Pt5Sn [C2/m], (100) surface, 12.5 Å film
functional: DFT-HSE06
workfunction: 4.98 eV

RhPt₂Zn, (100)-cut slab, about 8 Å thick ({110} on the underlying tetragonal axes), with Ir for the outermost Pt
functional: DFT-r2SCAN
workfunction: 5.23 eV

RuNi3Al4 [P4/mmm], (110) surface, 4.2 Å film
functional: DFT-r2SCAN
workfunction: 4.84 eV

(101)-oriented CaCu₄Zn₄ surface [I4/m], 15.1 Å film
functional: DFT-r2SCAN
workfunction: 4.21 eV